Computed values

At the LDA level, CuInSn2O6 (space group Pmm2) shows a net magnetization of 0.03 Bohr magnetons per atom.